DFT results

According to DFT-PBEsol, adsorbed C* on the (110) facet of tungsten in Im-3m (stepped (5 4 -1) surface without reconstruction, 11.6 Å terraces, step edges parallel to [1-11], one C for every 8.2 Å of step, at the terrace center and 2-fold coordinated by terrace W) has a height relative to the unrelaxed terrace of 1.29 angstrom and a minimum C-W distance of 1.94 angstrom. At the DFT-PBEsol level, the solute Sn on the (111) surface of Ir in Fm-3m (unreconstructed, with the B step (close-packed, with a triangular microfacet), on the vicinal (332) surface with terraces 12.5 Å wide, one Sn per 8.1 Å of step, with Sn in place of a top-layer Ir atom in the terrace's middle) shows a height relative to the unrelaxed terrace of 0.44 angstrom and a minimum Sn-Ir distance of 2.80 angstrom. At the DFT-PBEsol level, adsorbed F* on the (111) facet of aluminum in Fm-3m (surface: vicinal (332) (unreconstructed), step: B (close-packed, triangular microfacet), terrace width: 13.1 Å, coverage: 1 F/8.5 Å of step, site: mid-terrace fcc hollow, coordination: 3 Al_terrace) shows a height relative to the unrelaxed terrace of 1.21 angstrom and a minimum F-Al distance of 1.91 angstrom.